Computed values

| Crystal | Symmetry | Case | Theory | Remark | Result |
|---|---|---|---|---|---|
| amorphous AlF3 | - | reaction Al* + F* + Sn(acac)2(g) → Al(acac)* + SnF(acac)(g) at a top Al atom (originally bonded to 5 F), 1.39 nm² cell | r2SCAN+rVV10 | not checked against measurements; one site of one small amorphous model | energy of reaction for ligand uptake -0.70 eV |
| a free-standing (001) film of 6 cation layers cut from polar orthorhombic (Pca21) Hf0.5Zr0.5O2 | - | polar axis c, Hf and Zr in alternate planes, with 1 × (F⁻ added on the positive face and H⁺ added on the negative face) per 26 Å² cell | HSE06 on r2SCAN+rVV10 geometries | this method missed its lab check; sensitive to the arrangement of H; the k-mesh can miss a band edge | IE from the bulk valence band edge (P⁺ face) 7.49 eV; IE from the bulk valence band edge (P⁻ face) 7.43 eV |
| diamond cubic Si | Fd-3m | Au on Si's site next to interstitial O, charge -1, Cs symmetry, local vibrational mode: the 2nd highest of 2, mostly of atoms other than the defect's O | DFT (r2SCAN) | - | harmonic frequency ω 602 cm^-1; harmonic wavenumber for a supercell of 64 lattice sites with single-k-point sampling 605 cm^-1; harmonic wavenumber after ¹⁶O → ¹⁸O isotopic substitution of the defect's oxygen 601 cm^-1 |
| the gas-phase dissociation ZrCp(OH)2 → ZrCp(OH) + OH | - | - | PBE0-D3(BJ)//ωB97X-D3(BJ) | not checked against measurements | BDE at 0 K 5.28 eV |